DFT results

Formula	Space group	Case	Functional	Remark	Result
PbSi6C	P-42m	-	MACE-MPA-0 (machine-learned potential)	doubtful: it relaxed to a cell whose proportions differ from the given one's by over 8%	shear modulus (Hill average) 20.37 GPa; Young's modulus (Hill average) 56.18 GPa; elastic constant C11 113.4 GPa; elastic constant C12 79.79 GPa; elastic constant C13 65.57 GPa; elastic constant C33 76.78 GPa
YSc2Au3	P4/mmm	-	rev-vdW-DF2	-	formation energy -0.86 eV/atom
B$_{3}$As$_{2}$Sb	Imm2	+2.4% biaxial strain in the (010) plane	DFT-LDA	-	theoretical band gap 0.90 eV
Ba$_{3}$Sr$_{3}$As$_{4}$P$_{2}$	P$\bar{6}$2m	-	HISS	-	theoretical smallest direct gap 1.584 eV; hole mass (harmonic mean over directions) 0.658 m_e
RbAlO$_{2}$	I$\bar{4}$2d	-	GGA-PBEsol	-	bulk modulus 73 GPa
AgNa$_{2}$BiBr$_{6}$	R3	-	HSE06 hybrid DFT	-	theoretical band gap 3.28 eV
Hf2WSb	P4/mmm	-	MS1	-	volume 19.4 Å³/atom
Mg2Sb3As	C2	-	HSEsol+SOC	-	volume 28.3 Å³/atom
SnSi7	Cm	-0.8% biaxial strain in the (001) plane	GW (G0W0 from HSE06)	-	theoretical band gap 0.83 eV
CaAgO$_{2}$	C2/m	-	r2SCAN meta-GGA	-	shear modulus (Hill average) 47.55 GPa; Young's modulus (Hill average) 124.2 GPa; Poisson's ratio (Hill average) 0.305; longitudinal speed of sound in a polycrystal 5.509 km/s; transverse speed of sound in a polycrystal 2.916 km/s; elastic Debye temperature 409.0 K
TiPt$_{2}$S$_{3}$Se$_{3}$	Cm	-0.75% biaxial strain in the (001) plane	RS-DDH	-	theoretical smallest direct gap 0.963 eV
Sn3PbGe2Si2	C2	-	vdW-DF-C09	doubtful: it includes the strain energy of another functional's geometry	energy of mixing from Sn2GeSi and Pb2GeSi in the I212121 structure 1.263 meV/atom
AcGaF$_{6}$	R$\bar{3}$m	-	r2SCAN meta-GGA	-	formation energy -3.74 eV/atom
TiMo2SiC4	P3m1	-	r2SCAN meta-GGA	-	lattice constant a 3.313 Å; lattice constant c 10.34 Å; density 5.336 g/cm³; mean distance to the nearest neighbour 1.977 Å
Ti$_{2}$MoAl$_{2}$	Amm2	-	HSE06 hybrid DFT	-	theoretical band gap 0.00 eV
Sc$_{2}$S$_{3}$	Pnma	-	HISS	-	volume 18.5 Å³/atom